Computed values

rev-vdW-DF2 gives the band of the bend of OH bonded to Hf and Si (the lower in wavenumber of 2 such; one mode per cell) at the reacting site after the step O-H* + HfCl4 → O-HfCl3* + HCl on α-quartz SiO2(10-10) with 7.6 vicinal SiOH/nm² (cell covering 1.3 square nanometres) (remark: not checked against measurements; the product may have lower forms) a surface-normal component of the infrared intensity per cell of 0.1 km/mol.